Computed values

With PBEsol + non-self-consistent spin-orbit coupling on rescaled r²SCAN geometries, we obtain for a free-standing [0001] NW (diameter 0.44 nm) of Pt₂Al₃ [P3̄m1] (5-atom Al₃Pt₂ repeat unit, axial transport at 300 K) (remark: not checked against measurements) a ballistic conductance for a Fermi level shift of -0.2 eV of 1.69 G₀, a ballistic conductance for a Fermi level shift of -0.1 eV of 1.04 G₀, a ballistic conductance for a Fermi level shift of +0.1 eV of 1.01 G₀ and a ballistic conductance for a Fermi level shift of +0.2 eV of 1.21 G₀.